Computed values

r2SCAN+rVV10 gives Y<sub>6</sub>PTe<sub>3</sub>Se<sub>2</sub> (space group C2/m, no. 12) a bulk modulus of 74 GPa.
r2SCAN+rVV10 predicts that K6I3Br2Cl (space group C2/m) has a calculated least direct gap with spin-orbit coupling of 4.08 eV.
DFT (r2SCAN) gives Ag<sub>2</sub>Pd<sub>4</sub>Ba<sub>3</sub> (space group C2/m, no. 12) an absorption of a small sphere in water (400 to 700 nm) of 19 μm²/μm³ and an absorption of a small sphere in water (700 to 1350 nm) of 8.1 μm²/μm³.
DFT (r2SCAN) gives Sc3Pd12Ga (space group P4/mmm) a mean interband ε2 from 800 to 2500 nm of 24.
DFT (r2SCAN) gives RbSiH<sub>5</sub> (space group Ima2, no. 46) a nearest neighbours (Si–H) of 1.54 Å and a nearest neighbours (Rb–H) of 2.74 Å.
DFT (r2SCAN) gives the 121Sb Mössbauer spectrum of Zr4Nb2C3Sb3 (space group C2/c) a mean isomer shift against InSb of 0.54 mm/s.
r2SCAN+rVV10 gives C22H18O8Zn (space group C2) a shear modulus of 4.8 GPa, a Young's modulus of 12.8 GPa, a Poisson ratio of 0.33, a density of 1.63 g/cm³, a hydrostatic bulk modulus of 12.0 GPa and a universal anisotropy index of 2.9.
DFT (r2SCAN) gives Au<sub>3</sub>Nb<sub>12</sub>Ta (space group Pmmm, no. 47) a states at the Fermi level per eV per atom of its element (Ta 5d) of 0.73, a states at the Fermi level per eV per atom of its element (Nb 4d) of 1.17 and a states at the Fermi level per eV per atom of its element (Au 5d) of 0.25.
r2SCAN+U gives BaVF5 (space group C2/c) a calculated band gap of 1.9 eV.
DFT (r2SCAN) gives IrFe (space group I4<sub>1</sub>/amd, no. 141) an interband ε2 (3 eV) of 22 and an interband ε2 (5 eV) of 7.9.
hybrid DFT (HSE06) predicts that UO2I (space group Cmcm) has a calculated band gap of 1.8 eV.
DFT (r2SCAN) gives Zr<sub>4</sub>CuSe<sub>4</sub>S<sub>4</sub> (space group F-43m, no. 216) an elastic constant (C11) of 99.1 GPa, an elastic constant (C12) of 46.5 GPa and an elastic constant (C44) of 38.2 GPa.